Computed values

* O vacancy with added H and F near the interface of orthorhombic Hf0.5Zr0.5O2(100) on amorphous SiO2, 0.7 Å into the orthorhombic Hf0.5Zr0.5O2 from interface 1: HISS (remark: one site in one model; its depth differs with its charge; the same calculation in HSE06 missed its lab check) (+2/0) charge transition level above the VBM of orthorhombic Hf₀.₅Zr₀.₅O₂ 4.95 eV, (0/-2) charge transition level above the VBM of orthorhombic Hf₀.₅Zr₀.₅O₂ 5.95 eV
* an O vacancy near the interface of orthorhombic Hf0.5Zr0.5O2(100) on amorphous Al2O3, 1.3 Å into the amorphous Al2O3 from interface 1, at a site bonded to 3 Al: TASK (remark: one site in one model; a metastable level in HSE06; includes a wider rearrangement of the stack; not converged with the cell's size; a lower structure may be missing; the same calculation in HSE06 missed its lab check) (+2/+1) charge transition level above the VBM of orthorhombic Hf₀.₅Zr₀.₅O₂ 3.11 eV